DFT results

compound & symmetry & system & theory & remark & result \\
\hline
W$_2$PtNi & C2/m, monoclinic & - & RPBE & - & density of states N(E) averaged over approximately E$_F$ ± 0.2 eV 0.878 states/eV per atom; Fermi-surface average of v$_F$ 4.447 10⁵ m/s \\
IrRuGeSi & Pmn2$_1$, orthorhombic & - & PET-OMat-S (machine-learned potential) & - & lowest q = 0 optical phonon frequency ν$_{opt}$ (minus sign if imaginary) 88.90 cm^-1 \\
Ga$_2$Al$_4$N$_3$Sb$_3$ & P3m1, trigonal & under an applied pressure of 0.5 GPa & DFT-LDA & - & computed energy band gap 0.00 eV \\
CdMnSeTe & Cm, monoclinic & uniaxial strain ε = +0.75% along [100] & SevenNet-l3i5 (machine-learned potential) & - & strain energy E$_s$ 0.177 meV per atom; uniaxial stress (tension positive) 0.244 GPa \\
NbMoN$_2$ & P$\bar{6}$m2, hexagonal & - & DFT (PBEsol) & - & density of states N(E) averaged over approximately E$_F$ ± 0.2 eV 0.435 states/eV per atom; Fermi-surface average of v$_F$ 4.973 10⁵ m/s; polycrystalline shear modulus in the Voigt-Reuss-Hill approximation 196.9 GPa; isotropic Young's modulus in the Voigt–Reuss–Hill (VRH) scheme 498.8 GPa; C11 612.5 GPa; C12 190.4 GPa \\
Pb$_3$Si$_3$N$_8$ & R3, rhombohedral & - & DFT (PBEsol) & doubtful: the gap is so narrow that the bands may be inverted & hole eff. mass (directional harmonic avg.) 1.332 m₀ \\
In$_3$GaSe$_3$S & P3m1, trigonal & - & GW (G0W0 from PBEsol) & - & computed energy band gap 1.00 eV \\
Ti$_2$SSe$_2$Te & P3m1, trigonal & +1.5% equibiaxial strain in (0001) & optB88-vdW & doubtful & density of states N(E) averaged over approximately E$_F$ ± 0.2 eV 0.522 states/eV per atom \\